unsupported GaN(110) film (NaCl structure, Fm-3m, 9 cation layers), bare surfaces by HSE06 on r²SCAN+rVV10 geometries (remark: not checked against measurements) → energy difference between the parent bulk and wurtzite (P63mc), parent minus wurtzite 967.8 meV per cation